Calculated properties

With rVV10, we obtain for rhombohedral scandium trichloride (ScCl$_3$) [No. 148] (on the lattice of FeCl3) a nearest-neighbor distance averaged over all atoms of 2.477 Å and a mean bond length between the Sc site and its 6 nearest neighbours of 2.478 Å.
With r2SCAN, we obtain for monoclinic ordered CsAl$_{0.5}$Ga$_{0.5}$S$_2$ [No. 5] (+2.4% biaxial strain in the (001) plane, other dimensions held) a nearest-neighbor distance averaged over all atoms of 2.632 Å, a minimum first-shell coordination distance d$_{min}$ of Al of 2.261 Å and a longest Al–X distance (X = first-shell neighbor) of 2.263 Å.
Calculations on CdZn5Se6 [P3m1] (on the lattice of CdZn5S6) with LDA yield a nearest-neighbor distance averaged over all atoms of 2.311 Å and a mean bond length between the Se site and its 4 nearest neighbours of 2.330 Å.
With PBE+D3(BJ), we obtain for trigonal ordered Hf$_{0.2}$Ti$_{0.8}$Se$_2$ [No. 164] (+1.5% biaxial strain in the (0001) plane, other dimensions held) a nearest-neighbor distance averaged over all atoms of 2.580 Å, a minimum first-shell coordination distance d$_{min}$ of Hf of 2.643 Å and a longest Hf–X distance (X = first-shell neighbor) of 2.643 Å.